DFT results

crystal & space group & system & functional & remark & result & expt. \\
\hline
Cu2MoSe4 & I-42m & two-dimensional structure, 1 layer & HSE12s & doubtful: the run may have ended in a false, metastable or unconverged electronic or spin state & electron affinity (EA) 4.34 eV & - \\
GaAl4P2Sb3 & Cm & - & DFT (r2SCAN) & - & a 7.202 Å; b-axis lattice constant 20.79 Å; unit-cell edge length c 4.155 Å & - \\
Sr2Ta2O7 & C2/m & (110) slab, 16.7 Å film & r2SCAN+D3(BJ) & - & ionization energy 6.32 eV & - \\
SrFeO6I & P312 & - & DFT (PBEsol) & not the ground state; doubtful: two programs disagree under PBEsol & magnetization M 0.56 μB per atom & - \\
CrCo3 & P4/mmm & Zn substituting for Co (next to 8 Co and 4 Cr), 1 in 24 & MACE-MPA-0 (machine-learned potential) & - & substitution energy E_sub 0.43 eV & - \\
VHf2NbC4 & P-1 & boron on the carbon site (B_C) (next to 3 Hf, 1 Nb and 2 V), 1 in 16 & DFT (r2SCAN) & - & electronic DOS in a window of about ±0.4 eV centered on the Fermi energy 0.364 states/eV per atom & - \\
Hf5Te4 & I4/m & (101) slab, 14.1 Å film & hybrid DFT (HSE06) & - & work function 3.66 eV & - \\
KNaC2 & Pnma & - & DFT (LDA) & doubtful & electron effective mass 1.31 m_0 & - \\
γ-TeO2 & P212121 & - & hybrid DFT (HSE06) & - & theoretical largest spacing between adjacent energy levels near the Fermi level 4.239 eV; theoretical highest occupied to lowest unoccupied eigenvalue gap 4.239 eV & TeO2 (amorphous): optical gap 3.37 eV \\
BaCuPS4 & I-4 & (100) slab, 6.8 Å film & hybrid DFT (HSE06) & - & theoretical minimum direct band gap 3.615 eV & - \\
La4RuAu3 & Pmm2 & - & DFT (r2SCAN) & - & electronic DOS in a window of about ±0.4 eV centered on the Fermi energy 0.709 states/eV per atom; arithmetic mean of the Voigt and Reuss shear moduli 20.15 GPa; VRH Young's modulus 55.09 GPa; ν_VRH 0.367; polycrystalline P-wave velocity 3.144 km/s; transverse acoustic velocity v_T in polycrystalline form 1.442 km/s & - \\
LaRh3Ga2 & P6/mmm & Ca substituting for La, 1 in 6 & DFT (r2SCAN) & - & electronic DOS in a window of about ±0.4 eV centered on the Fermi energy 0.481 states/eV per atom & - \\
NiBF5 & C2/c & sulfur on the fluorine site (S_F) (site 1 of 3), 1 in 20 & DFT (PBEsol) & not the ground state & net spin magnetisation per cell 9 μ_B; largest single-site spin moment (m_max) 1.695 μ_B & - \\
Ga4P2AsSb & P2221 & carbon on the phosphorus site (C_P) (site 1 of 2), 1 in 8 & hybrid DFT (HSE06) & - & theoretical largest spacing between adjacent energy levels near the Fermi level 0.917 eV; theoretical highest occupied to lowest unoccupied eigenvalue gap 0.000 eV & - \\
Y2PbTe4 & P-1 & - & hybrid DFT (HSE06) & - & theoretical largest spacing between adjacent energy levels near the Fermi level 1.153 eV; theoretical highest occupied to lowest unoccupied eigenvalue gap 1.153 eV & - \\
Nb3VB4 & Pc & - & hybrid DFT (HSE06) & - & enthalpy of formation -0.88 eV per atom & - \\
Cs2KMoCl6 & Fm-3m & - & DD-r2SCANH & - & theoretical band-gap energy 5.95 eV & - \\
Hf2Zr2NbN5 & I4mm & (110) slab, 9.0 Å film & DFT (r2SCAN) & - & surface energy per unit area 1.50 J/m^2 & - \\
NaCoF3 & Pnma & (100) surface, 11.2 Å film & hybrid DFT (HSE06) & not the ground state & surface energy per unit area 0.53 J/m^2 & - \\
PdAgF6 & P-1 & oxygen on the fluorine site (O_F) (site 1 of 6), 1 in 36 & HISS & doubtful: the average over energy may be far from the value at the Fermi level itself, and can even change the other way & electronic DOS in a window of about ±0.4 eV centered on the Fermi energy 0.282 states/eV per atom & - \\
HfAuN & R-3m & (10-11) surface, 12.1 Å film & DFT (r2SCAN) & doubtful: the cells may differ in a second way, such as a distortion that only some of them made, so their differences needn't come from the stated change & theoretical minimum direct band gap 0.628 eV & - \\
HfZrCo2Zn & Imm2 & - & DFT (r2SCAN) & - & volume per atom 15.4 Å^3/atom & - \\
VAlO3 & P21/m & (100) slab, 4.9 Å film & hybrid DFT (HSE06) & not the ground state & ionization energy 5.89 eV & - \\
La2Ag4InGa3 & P-4m2 & tin on the indium site (Sn_In), 1 in 4 & hybrid DFT (HSE06) & doubtful: it includes the strain energy of another functional's geometry & substitution energy E_sub -0.25 eV & - \\